DFT results

K5TaO4 in #125 was studied in r2SCAN meta-GGA, where its absolute reflectance anisotropy between polarizations at 633 nm equals 13 points, its average interband ε2 from 800 to 2500 nm equals 1.1, its spectrally averaged (700–1350 nm) volume-normalised absorption of a small nanosphere in water equals 32.5 μm² per μm³ and its spectrally averaged (400–700 nm) volume-normalised absorption of a small nanosphere in water equals 10.7 μm² per μm³. Within r2SCAN meta-GGA, Na4Li2GeSbS2 in #139 (wavelength: 633, thickness: 10) is found to have an absolute reflectance anisotropy between polarizations at 633 nm of 58 points. Within r2SCAN meta-GGA, Sr4TiTa3O12 in P4/mmm (wavelength: 633, thickness: 10) is found to have an absolute reflectance anisotropy between polarizations at 633 nm of 15 points, a spectrally averaged (400–700 nm) volume-normalised absorption of a small nanosphere in water of 5.5 μm² per μm³, a spectrally averaged (700–1350 nm) volume-normalised absorption of a small nanosphere in water of 51.6 μm² per μm³ and an average interband ε2 from 800 to 2500 nm of 8.1. Within r2SCAN meta-GGA, LiZr4N5 in #87 is found to have an absolute reflectance anisotropy between polarizations at 633 nm of 28 points, an average interband ε2 from 800 to 2500 nm of 7.6, a spectrally averaged (700–1350 nm) volume-normalised absorption of a small nanosphere in water of 9.8 μm² per μm³ and a spectrally averaged (400–700 nm) volume-normalised absorption of a small nanosphere in water of 27.2 μm² per μm³. Within r2SCAN meta-GGA, ZnSc8Hf3Zr4N16 in #166 is found to have an absolute reflectance anisotropy between polarizations at 633 nm of 11 points and a CIELAB a* − b* of 51. NaSc2S3 in #164 was studied in r2SCAN+rVV10, where its absolute reflectance anisotropy between polarizations at 633 nm equals 7 points. 3R-NbS2 was studied in r2SCAN meta-GGA, where its absolute reflectance anisotropy between polarizations at 633 nm equals 9 points. Within r2SCAN meta-GGA, Sr2VWO6 in #123 is found to have an absolute reflectance anisotropy between polarizations at 633 nm of 25 points, an average interband ε2 from 800 to 2500 nm of 14.4, a spectrally averaged (700–1350 nm) volume-normalised absorption of a small nanosphere in water of 28.4 μm² per μm³ and a spectrally averaged (400–700 nm) volume-normalised absorption of a small nanosphere in water of 14.2 μm² per μm³. Ca3LaO4 in #221 was studied in r2SCAN meta-GGA, where its absolute reflectance anisotropy between polarizations at 633 nm equals 0 points, its average interband ε2 from 800 to 2500 nm equals 1.4, its spectrally averaged (700–1350 nm) volume-normalised absorption of a small nanosphere in water equals 51.0 μm² per μm³ and its spectrally averaged (400–700 nm) volume-normalised absorption of a small nanosphere in water equals 6.5 μm² per μm³. Within r2SCAN meta-GGA, BaSeF in C2/m is found to have an absolute reflectance anisotropy between polarizations at 633 nm of 62 points, an average interband ε2 from 800 to 2500 nm of 1.6, a spectrally averaged (700–1350 nm) volume-normalised absorption of a small nanosphere in water of 37.0 μm² per μm³ and a spectrally averaged (400–700 nm) volume-normalised absorption of a small nanosphere in water of 6.0 μm² per μm³. Li17Mg5Pd7Ge7Te4 in #160 was studied in r2SCAN+rVV10, where its absolute reflectance anisotropy between polarizations at 633 nm equals 14 points and its CIELAB a* − b* equals 60. Li4Bi3 in #71 (wavelength: 633, thickness: 10) was studied in r2SCAN meta-GGA, where its absolute reflectance anisotropy between polarizations at 633 nm equals 85 points.